Computed values

With r2SCAN, we obtain for the Mg7Ba6F26 (123) surface (space group Immm, #71) (outermost layer F, subsurface 2 F, F, 2 F, MgF5, Mg and Ba3Mg2F2, from the bulk band edges) a valence band maximum below the vacuum level of 8.5 eV.
Calculations on the InFeLa3S7 (10-10) surface (space group P63, #173) (outermost layer half a layer of Fe, subsurface S, S, S, La, LaS, InS, La, S, S, S, S, La, InS, LaS, La, S, S, S, 2 Fe and S, from the bulk band edges) with HSE06 yield a CBM depth below vacuum of 3.3 eV.
With r2SCAN, we obtain for the (011) surface of GaIrS (space group Pmn21) (ending in Ga over S, from the bulk band edges) a CBM depth below vacuum of 4.7 eV.
Calculations on the H_i defect in Na2S2O3 (space group P21/c, #14) (at the defect's most favorable μ limit) with r2SCAN with HSE06 band edges yield an E_form (E_F at midgap) of 1.25 eV.
With r2SCAN+rVV10, we obtain for a neutral Sb vacancy in BiSbTe3 (space group P2/m) (Sb-rich) a formation enthalpy of 1.2 eV.
Calculations on the huntite-type YGa3B4O12 (11-23) surface (outermost layer O, subsurface 2 O and B, from the bulk band edges) with HSE06 yield a CBM depth below vacuum of 1.6 eV.
Calculations on the full-Heusler VCo2Si (111) surface (outermost layer half a layer of Si, subsurface Co) with r2SCAN yield a direction-averaged surface stress (tensile positive) of 2.3 N/m.
Calculations on the N_O defect in P2Te2O9 (space group Cc, #9) (Wyckoff position 4a (0.48, 0.11, 0.39)) with HSE06 yield an ε(0/-1) − E_v of 1.79 eV and an E_c − ε(0/-1) of 3.28 eV.
With r2SCAN+U, we obtain for V2MnAg2SrO8 (space group C2/c, #15) a d_NN(V–O) of 1.69 Å, a d_NN(Mn–O) of 2.12 Å, a d_NN(Ag–O) of 2.26 Å and a d_NN(Sr–O) of 2.53 Å.
With r2SCAN, we obtain for the (111) surface of TaRuAs (space group F-43m) (ending in Ta over Ru) a work function of 3.8 eV.
Calculations on the V_O defect in LN-type TiZnO3 (at the defect's most favorable μ limit) with r2SCAN with HSE06 band edges yield an E_form (E_F at midgap) of 0.21 eV.
Calculations on the Nb2CaO6 (010) surface (space group C2/m, #12) (outermost layer Nb2CaO6, subsurface Nb2CaO6, from the bulk band edges) with r2SCAN yield a CBM depth below vacuum of 3.0 eV.
Calculations on the (101) surface of Ba2TmCu3O6 (space group P4/mmm) (ending in CuO over Ba) with r2SCAN (remark: 4f moments left out) yield a μ_loc (topmost Cu atoms) of 0.36 μB.
With r2SCAN+rVV10, we obtain for the PdTa2Se6 (40-1) surface (space group C2/m, #12) (outermost layer Se, subsurface Se, Ta, Se and Pd) a direction-averaged surface stress (tensile positive) of 0.5 N/m.
Calculations on the CrF5 (100) surface (space group Pbcm, #57) (outermost layer F, subsurface F and Cr, from the bulk band edges) with HSE06 yield a CBM depth below vacuum of 7.9 eV.
Calculations on the P_C defect in 24R-SiC (Wyckoff position 3a (0, 0, 0.11)) with HSE06 yield an ε(+1/0) − E_v of 2.54 eV and an E_c − ε(+1/0) of 0.07 eV. Experimentally, SiC (4H, P63mc) has a defect level below the conduction band of 60 meV (for P, donor, hexagonal site). Experimentally, SiC (6H, P63mc) has a defect level below the conduction band of 130 meV (for P, donor, cubic site).
Calculations on Na on Au's site in Na2AuSb (space group Cmcm) (in the growth that favours it most) with r2SCAN+rVV10 with HSE06 band edges yield a defect formation energy of the 0 charge state for E_F at the valence band edge of 0.64 eV.
Calculations on I on S's site in Ac3Si2S8I (space group C2/c) (site 8f at 0.07 0.15 0.54) with r2SCAN+rVV10 with HSE06 band edges yield a full width at half maximum of the emission band at 300 K for hole capture at charge -1 of 0.65 eV.
Calculations on the C20H44Li2N4 (10-1) surface (space group P-1, #2) (outermost layer H (out of C2H3), subsurface H, H, CH, H, H, C2H2 (out of C2H3) and H, from the bulk band edges) with HSE06 yield a CBM depth below vacuum of -0.2 eV.
Calculations on the Ni3La (0001) surface (space group R-3m, #166) (outermost layer half a layer of Ni, subsurface La) with r2SCAN yield a direction-averaged surface stress (tensile positive) of 3.2 N/m.
With r2SCAN, we obtain for the B82 InNi2 (11-20) surface (outermost layer InNi2, subsurface InNi2) a Δz of surface Ni (positive away from the slab center) of -0.16 Å and a Δz of surface In (positive away from the slab center) of 0.37 Å.
With DD-RSH-CAM, we obtain for the H_i defect in andalusite (Al2SiO5) an ε(+1/-1) − E_v of 6.39 eV and an E_c − ε(+1/-1) of 3.00 eV.
With r2SCAN with HSE06 band edges, we obtain for the Mg_Y defect in Y2SrO4 (space group Cmcm, #63) a PL band width W(300 K) for electron capture by the 0 state of 0.65 eV.
With r2SCAN, we obtain for a chemically disordered alloy of YNiSb0.743Bi0.257 (space group F-43m, #216) a formation enthalpy of -0.9 eV per atom.
Calculations on a chemically disordered alloy of Nb5Se2Te2 (space group I4/m, #87) with r2SCAN yield a ΔH_mix of 16.2 meV/atom, an Ω (regular solution model) of 0.146 eV per shared site, a density of 7.86 g/cc and a (V − V_Vegard)/V_Vegard of 0.3 %.
Calculations on the hP12-WB2 (10-10) surface (space group P63/mmc, #194) (outermost layer 2 B, subsurface W2B3 and, on the other side, outermost layer W2B3, subsurface W2B3) with r2SCAN yield an avg. surface energy γ_s of 3.06 J/m^2 and a mean surface stress (f_xx + f_yy)/2 (tension positive) of 1.9 N/m.
With r2SCAN, we obtain for Sb migration by the interstitial mechanism in AlAs (space group F-43m) (zinc-blende, charge +1) a barrier to long-range migration in three dimensions of 0.94 eV.
Calculations on the C16H12CdCl2N4O2 (001) surface (space group C2/c, #15) (outermost layer H, subsurface H and H) with r2SCAN+rVV10 yield a calculated electronic band gap of the surface of 3.31 eV.
With r2SCAN, we obtain for the NaCl-type ScS (111) surface (outermost layer half a layer of S, subsurface Sc) a γ_surf of 1.3 J/m^2.
With HSE06, we obtain for the In_Ga–V_Ga pair in beta-Ga2O3 (space group C2/m, #12) (remark: In_Ga–v_Ga(-3) may not be converged; In_Ga–v_Ga can rearrange into a lower defect; v_Ga can rearrange into a lower defect) an association energy (n-type limit, E_F = E_c, energy cost of separating the pair) of 0.00 eV.
Calculations on Ge on Ti's site in TiGe2O6 (space group C2/c) (in the growth that favours it most) with r2SCAN with HSE06 band edges (remark: further charges may be stable) yield an E_form (E_F at midgap) of 0.44 eV.
Calculations on the Sn3In4O12 (310) surface (space group P1, #1) (outermost layer SnO3, subsurface In3Sn2O6, from the bulk band edges) with r2SCAN yield a valence band maximum below the vacuum level of 6.9 eV.